First-principles data

Ce2K5NaO24S6 in C2/m, #12 / r2SCAN+U / gravimetric heat capacity at constant volume (298 K) 0.604 J g⁻¹ K⁻¹
Ga2Al2Sb2O9 in Pbam / r²SCAN / gravimetric heat capacity at constant volume (298 K) 0.467 J g⁻¹ K⁻¹